Cd6Hg2SeSTe6 (R3m)
functional: PBEsol+D3(BJ)
remark: doubtful: the gap is so narrow that the bands may be inverted
hole mass (harmonic mean over directions): 0.073 m_e

Cl6 Cs1 Rb1 Sn1 (F-43m, No. 216)
functional: DFT-PBE
remark: doubtful
hole mass (harmonic mean over directions): 2.038 m_e